Fd-3m ZrW2(111) on Fd-3m LaRh2(111) was studied in r2SCAN+rVV10, where its work of separation per unit area equals 4.83 J m⁻², its minimum distance across the interface d_min equals 2.66 angstrom and its ΔΦ (film relative to the substrate) equals -0.161 eV.

the junction between Ba₀.₅Ca₀.₅Hf₀.₂₅Sn₀.₇₅O₃ and KNbO₃ grown on KTa₀.₅Nb₀.₅O₃(001) was studied in a dielectric-dependent hybrid+SOC (remark: this method failed a lab check: barrier for electrons), where its CBM of the second layer relative to the first layer equals -1.74 eV.

Within r2SCAN+rVV10, a ZrTe(11-20) (P-6m2)/AgInO₂(11-20) (R-3m) stack is found to have a minimum distance across the interface d_min of 1.88 angstrom and an interface dipole barrier of -0.436 eV.

Within r2SCAN+rVV10 with HSE06 band edges, TiO₂(110) (P4₂/mnm) covered by BaF₂(110) (Fm-3m) is found to have a VBM of the film relative to the substrate of -1.65 eV and a CBM of the film relative to the substrate of 3.81 eV.

the Zn(0001)–single-layer MoSSe (Se side down) interface was studied in r2SCAN+rVV10 with HSE06 band edges (remark: this method failed a lab check: a barrier's change between two contacts, against spectra), where its ΦBn equals 0.633 eV and its ΦBp equals 1.31 eV.

Mg on amorphous HfSiO4 was studied in r2SCAN (remark: a learned potential made the glass; this method failed a lab check: effective work function on HfO₂), where its WF_eff equals 3.62 eV.

Within r2SCAN+rVV10, a LaMg(111) (Pm-3m)/Ru(0001) (P6₃/mmc) stack, fit 2 is found to have a work of separation per unit area of 3.24 J m⁻², a minimum distance across the interface d_min of 2.41 angstrom and a ΔΦ (film relative to the substrate) of -2.80 eV.

Ba₄ZrTi₃O₁₂ [I4mm, no. 107] was studied in r2SCAN, where its epitaxial strain on germanium (001) at the optimal symmetry-conserving lattice match equals 0.6 %, its area of the smallest cell lattice-matched to germanium (001) to within 2% equals 64 Å², its epitaxial strain on Ge(001) (best simple symmetry-preserving lattice match) equals 0.6 % and its in-plane strain for the best simple epitaxial match to the germanium (001) substrate equals 0.6 %.

Within HSE06+SOC, the junction between InₓAl₁₋ₓN (x = 0.1875) and AlₓGa₁₋ₓN (x = 0.5625) grown on GaN(0001) is found to have a CBM of the second layer relative to the first layer of 0.374 eV and a calculated band gap Eg of the second layer of 4.22 eV.

Within r2SCAN+rVV10 with HSE06 band edges, Cu₂ZnGeS₄(001) (I-42m) covered by GeSe(001) (Pnma) is found to have a VBM of the film relative to the substrate of 0.294 eV and a CBM of the film relative to the substrate of -0.0356 eV.

Within r2SCAN+rVV10 with HSE06 band edges, BiNbO₄(010) (Pnna) covered by Nb₂O₅(100) (C2/c) is found to have a VBM of the film relative to the substrate of -0.583 eV and a CBM of the film relative to the substrate of -0.617 eV.

Within HSE06 with r2SCAN's spin-orbit shift, a MgBr₂/MoₓW₁₋ₓSe₂ (x = 0.75) heterobilayer is found to have a calculated band gap Eg of the bottom layer of 1.78 eV and a calculated band gap Eg of the top layer of 5.90 eV.

Within r2SCAN, the ErSi–BAs(110) interface is found to have an interfacial energy per unit area (γ_int) of -0.127 J m⁻².

a ZrTe(11-20) (P-6m2)/As₂S₃(010) (P2₁/c) stack was studied in r2SCAN+rVV10 (remark: this method failed a lab check: work of separation), where its work of separation per unit area equals 1.33 J m⁻².

Within r2SCAN+rVV10 with HSE06 band edges, Pt(111) (Fm-3m) on Ba₂Bi₂O₅(100) (P2₁/c) (remark: this method failed a lab check: a barrier's change between two metals on one substrate) is found to have a ΦBn of 1.31 eV and a ΦBp of 1.42 eV.

FeSi(100) (P2₁3) covered by InGaAs₂(100) (P-4m2) [zincblende (110)] was studied in r2SCAN+rVV10 with HSE06 band edges, where its VBM of the film relative to the substrate equals -0.190 eV and its CBM of the film relative to the substrate equals -1.09 eV.

I41md NbAs(103) on Fm-3m Rh(111) was studied in r2SCAN+rVV10, where its work of separation per unit area equals 3.75 J m⁻², its minimum distance across the interface d_min equals 2.35 angstrom and its ΔΦ (film relative to the substrate) equals -0.321 eV.

a Sn(110) (I4₁/amd)/YSF(10-10) (P6₃/mmc) stack, fit 3 was studied in r2SCAN+rVV10 (remark: this method failed a lab check: work of separation), where its work of separation per unit area equals 0.389 J m⁻².

Within r2SCAN+rVV10, R-3c InBO3(10-11) on R-3c Ga2O3(01-12) is found to have a work of separation per unit area of 1.32 J m⁻², a minimum distance across the interface d_min of 1.95 angstrom and an interface dipole barrier of -0.121 eV.

a NdSb(100) (Fm-3m)/Sr₃BiN(100) (Pm-3m) stack was studied in r2SCAN+rVV10, where its minimum distance across the interface d_min equals 2.25 angstrom and its interface dipole barrier equals 1.97 eV.

Within r2SCAN+rVV10, F-43m ZnSe(110) on Pbam PbZrO3(100), fit 3 is found to have a work of separation per unit area of 0.615 J m⁻², a minimum distance across the interface d_min of 1.98 angstrom and an interface dipole barrier of 0.733 eV.

P4/mmm TiAl(101) on C2/c Nb2O5(100) was studied in r2SCAN+rVV10, where its minimum distance across the interface d_min equals 1.79 angstrom and its interface dipole barrier equals -0.505 eV.

TiO₂(100) (P4₂/mnm) covered by CdSnAs₂(101) (I-42d) was studied in r2SCAN+rVV10 with HSE06 band edges, where its VBM of the film relative to the substrate equals 2.85 eV and its CBM of the film relative to the substrate equals -0.335 eV.

Within r2SCAN+rVV10, F-43m InP(111)B on R-3m Bi2GeTe4(0001) is found to have a work of separation per unit area of 0.245 J m⁻², a minimum distance across the interface d_min of 2.87 angstrom and an interface dipole barrier of 0.609 eV.

Within r2SCAN+rVV10 with HSE06 band edges, Pnma Sr3SiO(010) on P21/c TaON(100) is found to have a VBM of the film relative to the substrate of 2.77 eV and a CBM of the film relative to the substrate of 0.378 eV.

Within r2SCAN+rVV10, a TiO₂(110) (P4₂/mnm)/BAs(111)B (F-43m) stack is found to have a work of separation per unit area of 1.20 J m⁻², a minimum distance across the interface d_min of 1.37 angstrom and an interface dipole barrier of -0.119 eV.

Within r2SCAN+rVV10, a Bi₃Se₄(0001) (R-3m)/Hf₃AlN(001) (Cmcm) stack is found to have a work of separation per unit area of 2.63 J m⁻², a minimum distance across the interface d_min of 2.56 angstrom and a ΔΦ (film relative to the substrate) of 1.00 eV.

Within r2SCAN+rVV10, a RbHoSe₂(11-20) (R-3m)/InS(010) (Pnnm) stack, fit 2 is found to have a work of separation per unit area of 0.556 J m⁻², a minimum distance across the interface d_min of 2.67 angstrom and an interface dipole barrier of -1.59 eV.

a Si(100) (Fd-3m)/BaO(100) (Fm-3m) stack, fit 2 was studied in r2SCAN+rVV10, where its work of separation per unit area equals 0.950 J m⁻², its minimum distance across the interface d_min equals 1.64 angstrom and its interface dipole barrier equals 2.61 eV.

Within r2SCAN+rVV10, P4/mmm CoPt(101) on P21/c La2SiO5(010) (remark: this method failed a lab check: work of separation) is found to have a work of separation per unit area of 1.14 J m⁻².

a Rh₂P(111) (Fm-3m)/AuSn₄(001) (Ccce) stack was studied in r2SCAN+rVV10, where its work of separation per unit area equals 2.04 J m⁻², its minimum distance across the interface d_min equals 2.67 angstrom and its ΔΦ (film relative to the substrate) equals 0.368 eV.

Within r2SCAN+rVV10, P4/mmm TiAlN2(110) [rock salt (100)] on P63/mmc LiO(10-10) is found to have a minimum distance across the interface d_min of 1.69 angstrom and an interface dipole barrier of -0.353 eV.